[r2SCAN meta-GGA] ordered Sr₀.₅Ca₂.₅IrO₆ [P1]: volume = 14.3 Å³ per atom